Crystal  Case  Theory  Remark  Smallest bonded Si–N distance [Å]  Longest Si-N bond distance [Å]  Substrate–adsorbate bond distance d(Si–Cl) [Å]
bare β-Si3N4 (10-10) surface  surface Si atom (bonded to 3 N, and to Cl of the adsorbate; 0.4 Å above the adsorbate-free surface's top heavy atom) beside reacted HCl (split into Cl (on Si) and H (on N)), θ = 0.76 nm⁻²  r2SCAN+rVV10  other products may be lower  1.69  1.75  2.04